compound, space group, method, density [g/cm³], energy above competing phases [meV/atom], cohesive energy [eV/atom]
orthorhombic CuGeON, No. 26, r2SCAN+rVV10, 5.33, 125, 4.62